Simulation summary

Q: What does r2SCAN meta-GGA give for BaPtCd<sub>2</sub> (Cmcm)?
A: The average Ba Bader charge is 1.23 e, the average Pt Bader charge is -1.20 e and the average Cd Bader charge is -0.01 e.

Task: estimate the r2SCAN meta-GGA result for AuAsF<sub>6</sub> (F-43m).
Answer: nearest-neighbour As–F distance 1.74 Å and nearest-neighbour Au–F distance 2.77 Å

Q: What does r2SCAN meta-GGA give for MgPt<sub>2</sub>Au<sub>8</sub> (C2/m)?
A: The unscreened Drude ħω_p is 6.09 eV, the minimum unscreened plasma energy over polarizations is 5.93 eV, the localised surface plasmon Q factor (−ε<sub>1</sub>/ε<sub>2</sub>) for 633 nm light is 0.55, the α<sub>s</sub> (opaque sample) is 31 %, the visible transmittance T<sub>vis</sub> at a film thickness of 10 nm is 30 % and the bandwidth of hyperbolic dispersion is 0.00 eV.

Task: estimate the r2SCAN+U result for MnTaO5 (Pnma).
Answer: magnitude of the spin contribution to the manganese magnetic moment in the presence of SOC 1.43 μB

Task: estimate the r2SCAN meta-GGA result for Lu(SeO<sub>3</sub>)Cl (Pnma).
Answer: conduction-band effective mass along b 1.8 mₑ, electron mass parallel to the a-axis 8.3 mₑ and m<sub>e</sub>*[001] 10 mₑ

Q: What does r2SCAN meta-GGA give for MgAg<sub>6</sub>Sn (P4/mmm)?
A: The average Mg Bader charge is 1.56 e, the average Ag Bader charge is -0.30 e and the average Sn Bader charge is 0.26 e.

Q: What does r2SCAN+rVV10 give for C<sub>24</sub>H<sub>32</sub>Cl<sub>2</sub>N<sub>8</sub>O<sub>2</sub>Pt (P-1)?
A: The avg. Bader vol. (N) is 13.7 Å3, the avg. Bader vol. (H) is 5.9 Å3, the avg. Bader vol. (Pt) is 22.2 Å3, the avg. Bader vol. (C) is 9.8 Å3, the avg. Bader vol. (O) is 13.6 Å3 and the avg. Bader vol. (Cl) is 33.5 Å3.

Q: What does r2SCAN+U+rVV10 give for TlCaTiBr<sub>6</sub> (C2/c)?
A: The hull distance is 40 meV per atom, the D<sub>calc</sub> is 4.25 g/cc and the heat of formation with spin-orbit effects included is -1.566 eV per atom.

Q: What does r2SCAN meta-GGA give for Sc<sub>4</sub>CON<sub>2</sub> (I4/mmm)?
A: The Sc 3d partial density of states at the Fermi level per eV per Sc atom is 0.014, the C 2p partial density of states at the Fermi level per eV per C atom is 0.038, the O 2p partial density of states at the Fermi level per eV per O atom is 0.002 and the N 2p partial density of states at the Fermi level per eV per N atom is 0.006.

Q: What does r2SCAN meta-GGA give for NiIn<sub>2</sub> (Fddd)?
A: The unscreened Drude ħω_p is 5.08 eV, the minimum unscreened plasma energy over polarizations is 4.61 eV, the energy of the lowest-lying plasmon is 12.46 eV, the α<sub>s</sub> (opaque sample) is 35 %, the visible transmittance T<sub>vis</sub> at a film thickness of 10 nm is 21 % and the bandwidth of hyperbolic dispersion is 0.00 eV.

Task: estimate the r2SCAN meta-GGA result for Bi6ZrO12 (R-3).
Answer: magnitude of the Zr quadrupole coupling constant 14.3 MHz and highest zero-field quadrupole resonance frequency of the Zr nuclei 4.29 MHz

Task: estimate the r2SCAN+rVV10 result for In2AlSe4 (I-42m).
Answer: E<sub>f</sub> -0.69 eV per atom